First-principles data

[r²SCAN+rVV10] SiSeS (Ima2): electron density of states mass = 1.2 m_e, effective density of conduction states at 300 K = 3.3e+19 per cm³, distance to the next conduction band = 1.22 eV, hole mass = 2.0 m_e, hole density of states mass = 3.4 m_e, effective density of valence states at 300 K = 1.6e+20 per cm³
[HSE06] C9H13F6N2O2PRu (P1): calculated band gap = 4.5 eV
[r²SCAN] RhTaO4 (Cmmm): plasma frequency = 0.44 eV, rms Fermi velocity = 1.61 ×10⁵ m/s, resistivity times mean free path = 474 ×10⁻¹⁶ Ω m², lowest plasma frequency = 0.32 eV, highest plasma frequency = 0.60 eV, resistivity times mean free path along best axis = 306 ×10⁻¹⁶ Ω m²
[r²SCAN] Sc3CoNi2 (Cmmm): net moment = 0.2 μB per atom
[r²SCAN] HfCoCuAl (P-3m1): field gradient Vzz (Hf) = -11.0 ×10²¹ V/m², field gradient's asymmetry (Hf) = 0.08, quadrupole coupling size (Hf) = 895 MHz, highest NQR line (Hf) = 192 MHz, field gradient Vzz (Co) = -3.66 ×10²¹ V/m², field gradient's asymmetry (Co) = 0.25
[r²SCAN] Ti3VC3 (Cmcm): elastic constant (C44) = 141 GPa, elastic constant (C55) = 106 GPa, elastic constant (C66) = 165 GPa
[r²SCAN] Ag2Au3Zn2 (C2/m): electrons per atom (filled shells, Ag 4d) = 9.9, band centre from the Fermi level (filled shells, Ag 4d) = -5.02 eV, electrons per atom (filled shells, Au 5d) = 9.8, band centre from the Fermi level (filled shells, Au 5d) = -4.73 eV, electrons per atom (filled shells, Zn 3d) = 10, band centre from the Fermi level (filled shells, Zn 3d) = -7.76 eV
[r²SCAN] CaMg2WO6 (R3): bulk over shear modulus = 1.98, longitudinal sound speed = 6.50 km/s, transverse sound speed = 3.57 km/s, mean sound speed = 3.98 km/s, Debye temperature = 525 K, minimum lattice thermal conductivity = 1.5 W/(m K)
[r²SCAN] Na2LiB5P2O14 (P21/m): nearest neighbours (B–O) = 1.35 Å, nearest neighbours (P–O) = 1.49 Å, nearest neighbours (Li–O) = 1.90 Å, nearest neighbours (Na–O) = 2.29 Å
[r²SCAN] LiRa2RuO6 (Fm-3m): states at Fermi level with spin-orbit coupling = 0.32 per eV per atom
[r²SCAN] Mg5GaSn4 (P4/mmm): calculated band gap with spin-orbit coupling = 0.00 eV
[r²SCAN] LaGaAl (Pnma): states at the Fermi level per eV per atom of its element (La 5d) = 0.94, states at the Fermi level per eV per atom of its element (La 4f) = 0.073, states at the Fermi level per eV per atom of its element (Ga 4s) = 0.030, states at the Fermi level per eV per atom of its element (Ga 4p) = 0.23, states at the Fermi level per eV per atom of its element (Al 3p) = 0.23
[r²SCAN+rVV10] Cs2Mn3S4 (C222): nearest neighbours (Mn–S) = 2.35 Å, nearest neighbours (Cs–S) = 3.56 Å
[r²SCAN] RbCd2GaO4 (I-42m): energy of formation = -1.6 eV per atom
[r²SCAN] Sc4CoRu (P4/mmm): bulk modulus = 81 GPa
[r²SCAN+rVV10] Ag2CdGeTe2Se2 (C2): field gradient Vzz (Ag) = -4.52 ×10²¹ V/m², field gradient's asymmetry (Ag) = 0.46, field gradient Vzz (Cd) = 5.59 ×10²¹ V/m², field gradient's asymmetry (Cd) = 0.10, field gradient Vzz (Ge) = -0.21 ×10²¹ V/m², field gradient's asymmetry (Ge) = 0.11